Formula; Space group; Functional; Remark; Energy per atom referenced to the R-3 structure [meV/atom]
LiNbO3-type zinc metagermanate; R3c; PBEsol; -; 61.96
CaGeF6; R-3m; LDA; doubtful: it includes the strain energy of another functional's geometry; 48.77
ZnTiO3; Cmc21; AM05; doubtful: it includes the strain energy of another functional's geometry; 59.02